| formula | symmetry | system | theory | remark | result |
|---|---|---|---|---|---|
| β-Si3N4 | P63/m | Mn on Si's site, charge +1, spin 1, about Cs symmetry, nucleus: N with 1 Mn at 1.74 Å and 2 Si at 1.78 Å, 1.74 Å from the atom with the most spin | HSE06 hybrid DFT | - | p-projected spin magnetization within the atom's PAW sphere -0.099 electrons |
| amorphous oxide with a metal composition of In:Ga:Zn = 2:1:1 | - | O atom (bonded to 1 In and 2 Ga; to 1 In, 2 Ga and 1 Zn without the defect; 2.02 Å from the defect) at an O vacancy (charge +2; the missing O was bonded to 2 In, 1 Ga and 1 Zn; nearest metals Zn at 2.2 Å, Ga at 2.4 Å, In at 2.4 Å, In at 2.6 Å and Zn at 3.5 Å) | r2SCAN meta-GGA | such values missed their lab check; a learned potential made the glass | C_Q(¹⁷O) 5.01 MHz; quadrupole asymmetry parameter η 0.50 |
| the product complex of the gas-phase ligand exchange In(CH3)3 + Al(C2H5)3 → In(C2H5)(CH3)2 + Al(C2H5)2(CH3) | - | singlet | ωB97X-D3(BJ) | - | Mayer bond order (MBO) of the additional C–Al bond linking the reactants 0.69; sum of Hirshfeld charges on the atoms of the first reactant 0.05 e |
| gas-phase dissociation BMe(NEt2) → BMe + NEt2 | - | - | CCSD(T)//ωB97X-D3(BJ) | not checked against measurements | 0 K bond dissociation energy 4.03 eV |
| extra Na atom in ordinary-density amorphous SiO<sub>2</sub> built by bond switching | - | Fermi level at mid-gap | PBEsol on r2SCAN geometries | not checked against measurements; the glass is a bond-switching model | energetically favoured charge state 1 e |
| amorphous InGaZnO<sub>4</sub> quenched at 3 K/ps | - | O atom (bonded to 1 Ga and 2 Zn; 3.98 Å from the defect) at an O vacancy holding one H (charge -1; as H on metal; the missing O was bonded to 1 In, 1 Ga and 1 Zn; nearest metals In at 1.7 Å, Ga at 1.8 Å, Zn at 2.1 Å, Zn at 2.8 Å and Ga at 3.1 Å) | r2SCAN meta-GGA | such values missed their lab check; a learned potential made the glass; metals trap two of the electrons, and in HSE06 such forms are almost never as stable as charge +1 | C_Q(¹⁷O) 4.52 MHz; quadrupole asymmetry parameter η 0.38 |
| the aqueous cleavage of the Ga-O bond of [Ga(OH)3-OSi(OH)3]⁻ (a cluster model of a silicate of Ga) by HF2⁻ | - | 3 further explicit waters, etchant at 1 mol/L, a path on which the metal first binds the new group | ωB97M-V/SMD//B3LYP-D4 | this method missed its lab check; continuum solvation is poor at so high a charge; the metal has fewer neighbors than in many solids, so may react far more easily than its film; the metal may hold too few waters; ωB97M-V's barriers on metals are below measured ones; forms with a further bridge, which can be much lower, were left out | Gibbs free energy barrier at 25 °C (largest rise from the reactants or any preceding minimum) 42.7 kJ/mol; decadic logarithm of the Eyring–Polanyi rate per bond in s⁻¹ at 25 °C with etchant at 1 mol dm⁻³ 5.3 |
| pristine NiSi(010) in the Pnma setting with b as the smallest lattice parameter | - | surface Ni atom (bonded to 4 Si, and to C and Co of the adsorbate; level with the adsorbate-free surface's top heavy atom) beside intact adsorbed CoCp(CO)2, coverage 0.89 per nm² | r2SCAN ΔSCF on r2SCAN+rVV10 geometries | its lab check passed, but had no case like this; the thin slab distorts; the surface is metastable, as it has a lower form; partly dissociated, with a bond stretched by over 18%; a bond of the surface opens | nickel 2p3/2 core-electron binding energy shift (ΔCEBE) from the same level in the substrate -0.22 eV; initial-state part of BE(Ni 2p3/2) − BE(substrate Ni 2p3/2) -0.27 eV; final-state relaxation term in BE(Ni 2p3/2) − BE(substrate Ni 2p3/2) 0.05 eV |
| monoclinic HfO2 | P21/c | interstitial Mo, net spin 0 μB at charge 0 and 1 μB at charge -1, in a metastable form at charge 0 | DD-r2SCAN | - | configuration coordinate displacement ΔQ for the 0/-1 transition 5.79 amu^½ Å; largest atomic displacement between the 0 and -1 charge states 0.44 Å |
| reaction WOCl<sub>4</sub>(AsH<sub>3</sub>)(g) + e⁻ → WCl<sub>4</sub>(AsH<sub>3</sub>)⁺(g) + O(g) + 2e⁻ | - | - | ωB97M-V//ωB97X-D3(BJ) | not checked against measurements | E<sub>th</sub> (thermochemical, 0 K) 13.41 eV |
| AlMe3 adsorbed on hydroxylated tetragonal SrTiO3(001), SrO-ended, with 3.3 OH that bridge two Sr and 3.3 lattice OH per nm² | - | coverage 0.83 per nm², intact | rev-vdW-DF2//r2SCAN+rVV10 | not checked against measurements; the real surface's reconstruction is left out; counts from the monomer, though the vapour can be largely dimers; the surface is metastable, as it has a lower form; a bond of the surface opens | E<sub>ads</sub> (negative for stable adsorption) -2.21 eV |
| the gas-phase ion-pair formation e⁻ + MoO2Cl(OH) → MoO2(OH)⁺ + Cl⁻ + e⁻ | - | - | PBE0-D3(BJ)//ωB97X-D3(BJ) | not checked against measurements | E<sub>th</sub> (thermochemical, 0 K) 9.74 eV |
| (101) surface of α-cristobalite SiO<sub>2</sub> with a single-silanol density of 4.9 nm⁻² | - | etch step (*CH2)SiF2(CH3) + HF(g) + NH3(g) → *CH3 + NH3(g) + SiF3(CH3)(g) (HF breaking the last Si-C back bond, with NH3 as the proton's relay), 1.63 nm² cell | rev-vdW-DF2//r2SCAN+rVV10 | r2SCAN+rVV10 missed its lab check on barriers; a higher saddle may lie on the way; a lower adsorbed state, with the proton already passed, may exist; the saddle covers only a later part of the step | E<sub>a</sub> (from the adsorbed state) 1.51 eV |
| aqueous conversion of [Zn(HO2)3(H2O)2]⁻ (trigonal bipyramidal, singlet, ligand bound by 3 O, protonated at O ×3) to [Zn(HO2)(H2O2)2(OH)2]⁻ (trigonal bipyramidal, singlet, ligand bound by 1 O and 2 OH, protonated at O ×3 and coordinated O ×2) | - | balanced by liquid water; ligand, in any protonation state: peroxide | LC-ωPBE-D3(BJ)/SMD//B3LYP-D4 with no outer waters | not checked against measurements | ΔG° at 25 °C -10.1 kJ/mol |
| the reaction 3 [AlH(CH3)2]2(g) + 1/2 [ScI3]2(g) → Al3Sc(s) + 3 AlI(g) + 3 H2(g) + 12 CH3(g) | - | - | rev-vdW-DF2 | this method missed its lab check, putting depositions too far uphill | ΔE<sub>el</sub> for the reaction 27.93 eV; reaction free energy at 200 °C with each gas at 1 bar 17.13 eV; reaction free energy at 300 °C with each gas at 1 bar 15.17 eV; reaction free energy at 400 °C with each gas at 1 bar 13.23 eV |
| bixbyite indium(III) oxide | - | defect pair of Zn replacing In and C replacing O, charge +3, C1 symmetry, local vibrational mode: the highest of 3, mainly a stretch of O-C | r2SCAN meta-GGA | its lab check passed, but had no case like this | ¹²C→¹³C isotope shift of the harmonic frequency for the defect's C atom -34.9 cm^-1; ¹⁶O → ¹⁸O isotope shift of the harmonic frequency for an O atom 1.28 Å from the defect C atom -16.6 cm^-1 |
| the reaction SiCl4* → SiCl3* + Cl* on Si-terminated IrSi(011) (axes b < a < c) | - | - | optB88-vdW//rev-vdW-DF2 | the same calculation in rev-vdW-DF2 missed its lab check | transition-state energy relative to the adsorbed reactant 0.88 eV; TS energy vs. gas-phase reactant 0.33 eV |
| amorphous In-Ga-Zn oxide (In:Ga:Zn = 5:1:6) | - | Zn atom (bonded to 4 O; 2.90 Å from the defect) at an O vacancy (charge 0; the missing O was bonded to 1 In, 1 Ga and 2 Zn; nearest metals Ga at 1.5 Å, In at 2.0 Å, Zn at 2.1 Å, Zn at 2.8 Å and Zn at 2.9 Å) | HSE06 on r2SCAN geometries | such values missed their lab check; a learned potential made the glass | zinc-67 quadrupolar coupling C_Q 38.2 MHz |
| polar orthorhombic (Pca21) HfO2 with Sc on 3.12% of the cation sites and F on 1.56% of the anion sites | - | stress-free, one quasi-random Hf31ScO63F cell | r2SCAN+rVV10 | - | cell volume normalized per cation site 33.11 Å^3; mean polar displacement of the anions from their fluorite sites 0.285 Å |
| GaMe3 adsorbed on fluorinated β-Ga2O3(010), with 2.9 terminal F and 8.7 bridging F per nm² | - | coverage 0.73 per nm², reacted: split into GaC2H6 (on F) and CH3 (on Ga), 1 Ga-C bond opened | ωB97M-V//r2SCAN+rVV10 | not checked against measurements; the surface is metastable, as it has a lower form; other products may be lower | reactive adsorption energy from the gas (negative if exothermic) -2.75 eV |
| interstitial O<sub>2</sub> molecule in a-InGaO with In:Ga = 1:5 | - | at a site beside a void where it rests at charge 0 as a triplet O2 molecule, with O bonded to no metal, and O bonded to Ga at 2.34 Å, Fermi level at the conduction band minimum, against O2 gas | HSE06 (relaxed in HSE06) | a learned potential made the glass; not checked against measurements, and a related check on crystals missed; without dispersion; one site in one model | formation energy at charge 0 1.19 eV; formation energy at charge -1 -0.25 eV; formation energy at charge -2 -0.98 eV |
| oxygen-vacancy–sulfur complex near the interface of an amorphous Al<sub>2</sub>O<sub>3</sub> film on amorphous InGaZnO<sub>4</sub> | - | 0.7 Å into the amorphous InGaZnO4 from interface 2 | HSE06 hybrid DFT | one site in one model | spin-only total magnetic moment of the supercell, charge state +4 0.00 Bohr magnetons; d<sub>min</sub> of the S atom (bond to O, q = +4) 1.521 Å; IAO-based partial atomic charge on S at total charge +4 1.14 e |
| HCl/CoSi(100) adsorption system (Co/Si-terminated, precovered with 16.2 Si atoms nm⁻²) | - | 1.17 nm² cell | r2SCAN+rVV10//rev-vdW-DF2 | the same calculation in rev-vdW-DF2 missed its lab check on clean surfaces; the surface itself rearranges; the layer rearranges into a lower form than its reference; the layer is metastable; the slab's lower magnetic state isn't used | adsorption energy (negative values indicate binding) -0.78 eV |
| clean 2×1-reconstructed Si(001) surface | - | band of the Si-Sn stretch of SnH3 bonded to Si (mixed with the motion of the slab's own bonds; one mode per cell) at the reacting site after the step SnH4(g) → SnH3* + H* (at the two atoms of one dimer (bare Si and bare Si)), 2.4 nm² cell | r2SCAN+rVV10 | not checked against measurements; this method's intensities are noisy on Si and Ge, and weak ones by twofold or more; the product may have lower forms; less sure, as it couples to atoms that were held | out-of-plane IR intensity per cell 0.6 km/mol |